| crystal | symmetry | case | theory | remark | result | experiment |
|---|---|---|---|---|---|---|
| ilmenite-type ZnGeO₃ | R3̄ | neutral F interstitial (Fᵢ), 40-site supercell, all Δμ = 0 relative to the elemental phases | DFT-r2SCAN | doubtful: it includes the strain energy of another functional's geometry | defect formation energy 2.54 eV | - |
| trigonal Al₂Ga₄N₃P₃ | P3m1 | C dopant on a N site (CN) (site 1 of 3), 11.1% C doping | DFT-PBEsol | doubtful | net spin moment of the cell 0.436 μB; largest spin moment on one atom 0.029 μB | - |
| GaSb | - | (1 1 0) surface plane, 13.0 Å thick | HSE06@PBE | - | ionization potential 4.73 eV | ionisation energy 4.76 eV (single crystal, (110) face, photoelectric threshold) |
| orthorhombic NbTaHfC₃ | Imm2 | - | r2SCAN+rVV10 | - | density of states within about 0.2 eV of the Fermi level 0.277 states/eV per atom | - |